a 3-atom Fe cluster on Si(111), with one CH3 on each top Si atom, lowest flat-lying form by r2SCAN+rVV10 (remark: an atom lies within the surface; the lowest form lies wholly beneath the top layer; the flat form isn't level) -> minimum Fe–Fe distance within the cluster 2.58 angstrom, d_min(Si_surf) 2.31 angstrom, net Hirshfeld spin moment of the cluster 1.9 μB, energy to detach the cluster from the support with its shape held frozen (positive if bound) 7.15 eV